At the r2SCAN level, CoGeNb4 (space group #124) shows a ratio of absorption cross-section to particle volume for a small sphere suspended in water at wavelengths of 400 to 700 nm of 10 μm²/μm³ and a ratio of absorption cross-section to particle volume for a small sphere suspended in water at wavelengths of 700 to 1350 nm of 3.6 μm²/μm³.